Simulation summary

Compound, Symmetry, Method, Result
F10Rb4V3, I4/mmm, DFT-HSE06, calculated least direct gap 3.62 eV
CuRbSe2TeZr, Cmcm, r2SCAN+rVV10, calculated least direct gap 0.06 eV; calculated band gap with spin-orbit coupling 0.00 eV
C3H8N2O6Zn, P2_12_12_1, r2SCAN+rVV10, calculated least direct gap 4.80 eV
GaO6RhZn3, R3m, DFT-r2SCAN, calculated least direct gap 0.89 eV
FO7Sb3, Cmmm, DFT-HSE06, calculated least direct gap 1.82 eV; calculated band gap with spin-orbit coupling 1.11 eV; calculated least direct gap with spin-orbit coupling 1.82 eV
AsF7Zn, Imma, DFT-HSE06, calculated least direct gap 6.34 eV; calculated band gap with spin-orbit coupling 6.33 eV
C4Cd3O12Sr, R32, DFT-HSE06, calculated least direct gap 5.61 eV; calculated band gap with spin-orbit coupling 5.06 eV
CsPbIBr2, P4/mbm, DFT-HSE06, calculated least direct gap 2.15 eV; calculated band gap with spin-orbit coupling 1.24 eV; calculated least direct gap with spin-orbit coupling 1.24 eV
BiCsMnSe3, Cmcm, DFT-HSE06, calculated least direct gap 1.54 eV; calculated band gap with spin-orbit coupling 1.07 eV
GaInMgTe4, I-4, DFT-HSE06, calculated least direct gap 2.16 eV; calculated band gap with spin-orbit coupling 1.85 eV; calculated least direct gap with spin-orbit coupling 1.85 eV
LuP2Rb3, Ibam, DFT-HSE06, calculated least direct gap 1.46 eV; calculated band gap with spin-orbit coupling 1.46 eV
(NH4)2C4O4, P21/c, DFT-HSE06, calculated least direct gap 4.31 eV; calculated band gap with spin-orbit coupling 4.19 eV